Simulation summary

According to RPBE ΔSCF on r²SCAN+rVV10 geometries, an S atom (in F4S, which has no bond to the surface; bonded to 4 F) of reacted SF6 (split into F4S (with no bond to the surface) and 2 × F (on Ti)) on NH/TiN(111) (1 ML, bulk-continuation N sites) (surface concentration Γ = 1.08 nm⁻²) (remark: its lab check passed, but had no case like this; an idealized termination; other products may be lower; a charge-transfer final state, so the main line may lie higher) has a core-level S 2p3/2 binding energy (from the Fermi level, calibrated to one measured line) of 168.19 eV.